Simulation summary

Formula & Symmetry & Theory & Result \\
\hline
NiPdSi & P-62m & r²SCAN & partial DOS of Ni 3d states at E$_{F}$ per eV and Ni atom 0.22; partial DOS of Pd 4d states at E$_{F}$ per eV and Pd atom 0.12; partial DOS of Si 3p states at E$_{F}$ per eV and Si atom 0.24 \\
tetragonal Zr$_{2}$TiRu$_{3}$ & #123 & r²SCAN & partial DOS of Zr 4d states at E$_{F}$ per eV and Zr atom 0.22; partial DOS of Ti 3d states at E$_{F}$ per eV and Ti atom 0.29; partial DOS of Ru 4d states at E$_{F}$ per eV and Ru atom 0.15 \\
orthorhombic La$_{2}$RhIrGa$_{4}$ & #38 & r²SCAN & partial DOS of La 5d states at E$_{F}$ per eV and La atom 0.85; partial DOS of La 4f states at E$_{F}$ per eV and La atom 0.081; partial DOS of Rh 4d states at E$_{F}$ per eV and Rh atom 0.38; partial DOS of Ir 5d states at E$_{F}$ per eV and Ir atom 0.41; partial DOS of Ga 4s states at E$_{F}$ per eV and Ga atom 0.064; partial DOS of Ga 4p states at E$_{F}$ per eV and Ga atom 0.43 \\
cubic SmMn$_{7}$O$_{12}$ & #204 & r2SCAN+U & partial DOS of Sm 5d states at E$_{F}$ per eV and Sm atom 0.016; partial DOS of Mn 3d states at E$_{F}$ per eV and Mn atom 0.22; partial DOS of O 2p states at E$_{F}$ per eV and O atom 0.10 \\
orthorhombic Hf$_{3}$GeB & #63 & r²SCAN & partial DOS of Hf 5d states at E$_{F}$ per eV and Hf atom 0.65; partial DOS of Ge 4s states at E$_{F}$ per eV and Ge atom 0.010; partial DOS of Ge 4p states at E$_{F}$ per eV and Ge atom 0.19; partial DOS of B 2p states at E$_{F}$ per eV and B atom 0.17 \\
Ca5Ga2N4 & Cmce & r²SCAN & partial DOS of Ca 3d states at E$_{F}$ per eV and Ca atom 0.19; partial DOS of Ga 4s states at E$_{F}$ per eV and Ga atom 0.028; partial DOS of Ga 4p states at E$_{F}$ per eV and Ga atom 0.15; partial DOS of N 2p states at E$_{F}$ per eV and N atom 0.13 \\
hexagonal NaLaGa$_{4}$ & #187 & r²SCAN & partial DOS of La 5d states at E$_{F}$ per eV and La atom 0.073; partial DOS of La 4f states at E$_{F}$ per eV and La atom 0.020; partial DOS of Ga 4s states at E$_{F}$ per eV and Ga atom 0.011; partial DOS of Ga 4p states at E$_{F}$ per eV and Ga atom 0.031 \\
orthorhombic TaNiRhPd & #47 & r²SCAN & partial DOS of Ta 5d states at E$_{F}$ per eV and Ta atom 0.25; partial DOS of Ni 3d states at E$_{F}$ per eV and Ni atom 0.090; partial DOS of Rh 4d states at E$_{F}$ per eV and Rh atom 0.060; partial DOS of Pd 4d states at E$_{F}$ per eV and Pd atom 0.045 \\
tetragonal Mo$_{2}$FeGaN & #123 & r²SCAN & partial DOS of Mo 4d states at E$_{F}$ per eV and Mo atom 0.81; partial DOS of Fe 3d states at E$_{F}$ per eV and Fe atom 0.60; partial DOS of Ga 4s states at E$_{F}$ per eV and Ga atom 0.007; partial DOS of Ga 4p states at E$_{F}$ per eV and Ga atom 0.087; partial DOS of N 2p states at E$_{F}$ per eV and N atom 0.030 \\
trigonal AsTe$_{2}$ & #164 & r2SCAN+rVV10 & partial DOS of As 4s states at E$_{F}$ per eV and As atom 0.087; partial DOS of As 4p states at E$_{F}$ per eV and As atom 0.22; partial DOS of Te 5s states at E$_{F}$ per eV and Te atom 0.030; partial DOS of Te 5p states at E$_{F}$ per eV and Te atom 0.65 \\
tetragonal Y$_{4}$AgGa$_{3}$ & #123 & r²SCAN & partial DOS of Y 4d states at E$_{F}$ per eV and Y atom 0.77; partial DOS of Ag 4d states at E$_{F}$ per eV and Ag atom 0.065; partial DOS of Ga 4s states at E$_{F}$ per eV and Ga atom 0.021; partial DOS of Ga 4p states at E$_{F}$ per eV and Ga atom 0.18 \\
tetragonal ZrFe$_{4}$Ga$_{8}$ & #139 & r²SCAN & partial DOS of Zr 4d states at E$_{F}$ per eV and Zr atom 0.70; partial DOS of Fe 3d states at E$_{F}$ per eV and Fe atom 0.75; partial DOS of Ga 4s states at E$_{F}$ per eV and Ga atom 0.040; partial DOS of Ga 4p states at E$_{F}$ per eV and Ga atom 0.17 \\
cubic Co$_{2}$NbGa & #225 & r²SCAN & partial DOS of Co 3d states at E$_{F}$ per eV and Co atom 0.16; partial DOS of Nb 4d states at E$_{F}$ per eV and Nb atom 0.32; partial DOS of Ga 4s states at E$_{F}$ per eV and Ga atom 0.004; partial DOS of Ga 4p states at E$_{F}$ per eV and Ga atom 0.097 \\
Nb3W2Mo2 & P-1 & r²SCAN & partial DOS of Nb 4d states at E$_{F}$ per eV and Nb atom 0.45; partial DOS of W 5d states at E$_{F}$ per eV and W atom 0.36; partial DOS of Mo 4d states at E$_{F}$ per eV and Mo atom 0.39 \\
orthorhombic Nb$_{3}$BP & #63 & r²SCAN & partial DOS of Nb 4d states at E$_{F}$ per eV and Nb atom 0.65; partial DOS of B 2p states at E$_{F}$ per eV and B atom 0.14; partial DOS of P 3p states at E$_{F}$ per eV and P atom 0.085 \\
Ti2Rh3Ir3 & Pm & r²SCAN & partial DOS of Ti 3d states at E$_{F}$ per eV and Ti atom 0.79; partial DOS of Rh 4d states at E$_{F}$ per eV and Rh atom 0.50; partial DOS of Ir 5d states at E$_{F}$ per eV and Ir atom 0.49 \\
monoclinic Sc$_{3}$GaTe$_{2}$ & #12 & r²SCAN & partial DOS of Sc 3d states at E$_{F}$ per eV and Sc atom 0.27; partial DOS of Ga 4s states at E$_{F}$ per eV and Ga atom 0.001; partial DOS of Ga 4p states at E$_{F}$ per eV and Ga atom 0.26; partial DOS of Te 5s states at E$_{F}$ per eV and Te atom 0.001; partial DOS of Te 5p states at E$_{F}$ per eV and Te atom 0.060 \\
MoNiPdPt & P4mm & r²SCAN & partial DOS of Mo 4d states at E$_{F}$ per eV and Mo atom 0.83; partial DOS of Ni 3d states at E$_{F}$ per eV and Ni atom 0.64; partial DOS of Pd 4d states at E$_{F}$ per eV and Pd atom 0.51; partial DOS of Pt 5d states at E$_{F}$ per eV and Pt atom 0.45 \\
Mg5Pt6Sb & Immm & r²SCAN & partial DOS of Pt 5d states at E$_{F}$ per eV and Pt atom 0.20; partial DOS of Sb 5s states at E$_{F}$ per eV and Sb atom 0.062; partial DOS of Sb 5p states at E$_{F}$ per eV and Sb atom 0.51 \\
Mg4Ir7Si6 & Im-3m & r²SCAN & partial DOS of Ir 5d states at E$_{F}$ per eV and Ir atom 0.51; partial DOS of Si 3p states at E$_{F}$ per eV and Si atom 0.35 \\
Ni3AuN & Cmmm & r²SCAN & partial DOS of Ni 3d states at E$_{F}$ per eV and Ni atom 0.83; partial DOS of Au 5d states at E$_{F}$ per eV and Au atom 0.11; partial DOS of N 2p states at E$_{F}$ per eV and N atom 0.50 \\
monoclinic Pd$_{5}$Si & #12 & r²SCAN & partial DOS of Pd 4d states at E$_{F}$ per eV and Pd atom 0.46; partial DOS of Si 3p states at E$_{F}$ per eV and Si atom 0.27 \\
tetragonal Sc$_{4}$Co$_{3}$Cu & #123 & r²SCAN & partial DOS of Sc 3d states at E$_{F}$ per eV and Sc atom 0.44; partial DOS of Co 3d states at E$_{F}$ per eV and Co atom 0.16; partial DOS of Cu 3d states at E$_{F}$ per eV and Cu atom 0.12 \\
rhombohedral Sc$_{16}$O$_{15}$ & #166 & r²SCAN & partial DOS of Sc 3d states at E$_{F}$ per eV and Sc atom 0.82; partial DOS of O 2p states at E$_{F}$ per eV and O atom 0.073 \\